{"compound": "CHCO on O/Ru(0001) at an O precoverage of 11.8 atoms/nm²", "system": "supercell area of 1.02 nm²", "method": "r2SCAN+rVV10//rev-vdW-DF2", "remark": "the same calculation in rev-vdW-DF2 missed its lab check on clean surfaces; an adsorbed state may be short-lived", "formation energy (against CH4(g), H2O(g) and H2(g)) [eV]": 3.72, "change in adsorption energy from the clean surface (positive if weaker) [eV]": 1.47}
{"compound": "O_i in amorphous InGaZnO4 with a low mass density of 5.53 g/cm³", "system": "at a site where it rests at charge 0 as a peroxide ion, with O bonded to Zn at 1.89 Å, In at 2.10 Å, and O bonded to Ga at 1.88 Å, Zn at 2.13 Å, Fermi level at the conduction band minimum, against ½O2", "method": "HISS", "remark": "a learned potential made the glass; not checked against measurements, and a related check on crystals missed; one site in one model; includes a lasting rearrangement of the glass", "formation energy (charge -2) [eV]": -1.62}
{"compound": "Mo(cyclo[CCHCHCHCH])(CH2CHCH2)(CO)2 adsorbed on Mo(111)", "method": "rev-vdW-DF2", "remark": "this method missed its lab check; some starts fell apart, so it may be short-lived", "formation energy (against Mo(s), CH4(g), H2O(g) and H2(g)) [eV]": 8.08}
{"compound": "CH2C(CH2)O adsorbate on Ir(111)", "method": "RPBE//rev-vdW-DF2", "remark": "the same calculation in rev-vdW-DF2 missed its lab check", "formation energy (against CH4(g), H2O(g) and H2(g)) [eV]": 3.70}
{"compound": "Rh(PF3)4 adsorbate on Rh(111)", "method": "rev-vdW-DF2", "remark": "this method missed its lab check; some starts fell apart, so it may be short-lived", "formation energy (against Rh(s), HF(g), PH3(g) and H2(g)) [eV]": -9.41}